Calculated properties

Task: estimate the scalar-relativistic CCSD(T) result for an isolated pair of neutral Si and Ca atoms (lowest electronic state found, relative to the separate atoms) (remark: not checked against measurements).
Answer: interaction energy (0.45 Å apart) 897.6 eV, interaction energy (0.5 Å apart) 667.9 eV, interaction energy (0.6 Å apart) 399.8 eV, interaction energy (0.7 Å apart) 261.1 eV, interaction energy (0.8 Å apart) 180.9 eV and interaction energy (0.9 Å apart) 123.6 eV

Task: estimate the scalar-relativistic Hartree-Fock result for the Br + Tc system (two neutral atoms in free space) (lowest state found, referenced to the free atoms) (remark: not checked against measurements).
Answer: interaction energy (2.2 Å apart) -1.883 eV

Task: estimate the scalar-relativistic Hartree-Fock result for the Kr + Lu system (two neutral atoms in free space) (lowest state found, referenced to the free atoms) (remark: not checked against measurements).
Answer: interaction energy (1.4 Å apart) 48.67 eV, interaction energy (1.5 Å apart) 34.57 eV, interaction energy (1.6 Å apart) 24.68 eV, interaction energy (1.8 Å apart) 12.61 eV, interaction energy (2 Å apart) 6.530 eV and interaction energy (2.2 Å apart) 3.517 eV

Q: What does scalar-relativistic Hartree-Fock give for an isolated pair of neutral Na and Pb atoms (lowest electronic state found, relative to the separate atoms) (remark: not checked against measurements; lacks spin-orbit coupling, which matters here)?
A: The interaction energy (2.6 Å apart) is -0.450 eV.

Q: What does scalar-relativistic PBE0 give for the Rh + Xe system (two neutral atoms in free space) (lowest state found, referenced to the free atoms) (remark: not checked against measurements)?
A: The interaction energy (0.8 Å apart) is 675.1 eV, the interaction energy (0.9 Å apart) is 429.6 eV, the interaction energy (1 Å apart) is 276.3 eV, the interaction energy (1.1 Å apart) is 176.9 eV, the interaction energy (1.2 Å apart) is 113.8 eV and the interaction energy (1.3 Å apart) is 73.95 eV.

Q: What does scalar-relativistic LDA give for an isolated pair of neutral Zn and Xe atoms (lowest electronic state found, relative to the separate atoms) (remark: not checked against measurements)?
A: The interaction energy (0.7 Å apart) is 761.9 eV, the interaction energy (0.8 Å apart) is 461.4 eV, the interaction energy (0.9 Å apart) is 280.8 eV, the interaction energy (1 Å apart) is 174.4 eV, the interaction energy (1.1 Å apart) is 111.6 eV and the interaction energy (1.2 Å apart) is 73.40 eV.

Task: estimate the scalar-relativistic MP2 result for an isolated pair of neutral Co and Kr atoms (lowest electronic state found, relative to the separate atoms) (remark: not checked against measurements; less sure, as one determinant describes the pair poorly).
Answer: interaction energy (1.5 Å apart) 11.21 eV, interaction energy (1.8 Å apart) 3.350 eV and interaction energy (2.2 Å apart) 0.581 eV

Q: What does scalar-relativistic Hartree-Fock give for the Pd + Ag system (two neutral atoms in free space) (lowest state found, referenced to the free atoms) (remark: not checked against measurements)?
A: The interaction energy (0.8 Å apart) is 588.5 eV, the interaction energy (0.9 Å apart) is 358.9 eV, the interaction energy (1 Å apart) is 229.4 eV, the interaction energy (1.1 Å apart) is 148.9 eV, the interaction energy (1.2 Å apart) is 99.04 eV and the interaction energy (1.3 Å apart) is 65.54 eV.

Q: What does scalar-relativistic r²SCAN give for the Be + K system (two neutral atoms in free space) (lowest state found, referenced to the free atoms) (remark: not checked against measurements)?
A: The interaction energy (1.3 Å apart) is 10.12 eV, the interaction energy (1.4 Å apart) is 7.505 eV, the interaction energy (1.5 Å apart) is 5.804 eV, the interaction energy (1.6 Å apart) is 4.665 eV, the interaction energy (1.8 Å apart) is 3.072 eV and the interaction energy (2 Å apart) is 1.887 eV.

Q: What does scalar-relativistic LDA give for the N + Ni system (two neutral atoms in free space) (lowest state found, referenced to the free atoms) (remark: not checked against measurements)?
A: The interaction energy (0.125 Å apart) is 9493.7 eV, the interaction energy (0.15 Å apart) is 6868.7 eV, the interaction energy (0.2 Å apart) is 3891.2 eV, the interaction energy (0.25 Å apart) is 2396.3 eV, the interaction energy (0.3 Å apart) is 1582.6 eV and the interaction energy (0.35 Å apart) is 1100.3 eV.

Task: estimate the scalar-relativistic CCSD(T) result for an isolated pair of neutral Si and Ge atoms (lowest electronic state found, relative to the separate atoms) (remark: not checked against measurements).
Answer: interaction energy (0.5 Å apart) 889.4 eV, interaction energy (0.6 Å apart) 510.8 eV, interaction energy (0.7 Å apart) 289.8 eV, interaction energy (0.8 Å apart) 170.2 eV, interaction energy (0.9 Å apart) 104.8 eV and interaction energy (1 Å apart) 67.11 eV

Task: estimate the scalar-relativistic MP2 result for the Fe + Hg system (two neutral atoms in free space) (lowest state found, referenced to the free atoms) (remark: not checked against measurements).
Answer: interaction energy (1.5 Å apart) 22.14 eV, interaction energy (1.8 Å apart) 6.586 eV, interaction energy (2.4 Å apart) 0.556 eV and interaction energy (2.6 Å apart) 0.225 eV